Calculated properties

Task: estimate the r²SCAN result for cubic GdZn in Pm-3m, no. 221.
Answer: net magnetization 3.9 μB/atom
In experiments on GdZn (Pm-3m), the saturation moment per atom is 3.75 μB (printed per Gd atom).

Task: estimate the r²SCAN result for tausonite (SrTiO3).
Answer: net magnetization 0.0 μB/atom

Task: estimate the r²SCAN+U result for monoclinic Fe3(PO4)2F2 in C2, no. 5.
Answer: net magnetization 0.0 μB/atom

Task: estimate the r²SCAN+rVV10 result for tetragonal Ca2BrClF2 in P4mm, no. 99.
Answer: net magnetization 0.0 μB/atom

Task: estimate the r²SCAN result for orthorhombic VOCl2 in Imm2, no. 44.
Answer: net magnetization 0.0 μB/atom

Q: What does r²SCAN+U give for orthorhombic Ba4Fe4O11 in Cmmm, no. 65?
A: The net magnetization is 0.0 μB/atom.

Task: estimate the PBE result for MgAl2S4 in I-4.
Answer: net magnetization 0.0 μB/atom

Q: What does HSE06 give for KSr2Ta3O10 in P4/mmm?
A: The net magnetization is 0.0 μB/atom.

Q: What does r²SCAN give for monoclinic Sr4ThRu3O12 in P21/c, no. 14?
A: The net magnetization is 0.3 μB/atom.

Q: What does r²SCAN give for monoclinic CaNi5Si3 in Cm, no. 8?
A: The net magnetization is 0.0 μB/atom.

Task: estimate the LDA result for cubic Rb2KGaF6 in Fm-3m, no. 225.
Answer: net magnetization 0.0 μB/atom

Task: estimate the r²SCAN+U result for trigonal FeTiO3 in P-31c, no. 163 (remark: the magnetic order is undecided).
Answer: net magnetization 0.0 μB/atom

Task: estimate the r²SCAN+rVV10 result for Cs3RbBiH in Cmc21.
Answer: net magnetization 0.0 μB/atom

Task: estimate the r²SCAN result for CuZrF6 in P-1 (remark: the magnetic order is undecided).
Answer: net magnetization 0.1 μB/atom

Q: What does r²SCAN give for tetragonal BaCoS2 in I-42d, no. 122?
A: The net magnetization is 0.0 μB/atom.

Task: estimate the PBE result for tetragonal TaVRu2 in P4/mmm, no. 123.
Answer: net magnetization 0.4 μB/atom

Task: estimate the r²SCAN result for monoclinic Cr3FeP4 in P21, no. 4.
Answer: net magnetization 0.3 μB/atom

Task: estimate the r²SCAN result for trigonal BaAs2O6 in P-31m, no. 162.
Answer: net magnetization 0.0 μB/atom

Task: estimate the r²SCAN+U result for triclinic NaMn4O8 in P1, no. 1 (remark: the magnetic order is undecided).
Answer: net magnetization 0.0 μB/atom

Q: What does r²SCAN+U give for tetragonal Sr2Fe2O5 in I4/mmm, no. 139?
A: The net magnetization is 0.0 μB/atom.

Task: estimate the r²SCAN result for CsCO in I4/mmm.
Answer: net magnetization 0.0 μB/atom

Task: estimate the r²SCAN result for hexagonal SrTa2O6 in P63/mcm, no. 193.
Answer: net magnetization 0.0 μB/atom

Q: What does PBE give for monoclinic NaPS3 in P21/m, no. 11?
A: The net magnetization is 0.0 μB/atom.

Q: What does r²SCAN give for Tl2MgF4 in I4/mmm?
A: The net magnetization is 0.0 μB/atom.